{"formula": "zinc-blende CdTe", "sg": "F-43m", "case": "interstitial Al", "xc": "r2SCAN+rVV10", "QTAIM charge of the Al atom with the defect in the +3 charge state [e]": 1.99}
{"formula": "AlF₃/α-AlF₃(011̄2) with one AlF₃ unit added", "case": "added Al atom (originally bonded to 5 F) carrying 1 DME (DME = 1,2-dimethoxyethane), 1.92 nm² cell", "xc": "r2SCAN+rVV10", "remark": "a state may be metastable", "Bader net atomic charge (NAC) of Al [e]": 2.63, "overall QTAIM (Bader) charge of the ligands [e]": 0.09, "displacement of the Al atom away from the surface [Å]": 0.65, "shortest bond distance from the Al atom to the surface [Å]": 1.78, "number of surface bonds retained by the Al atom": 2}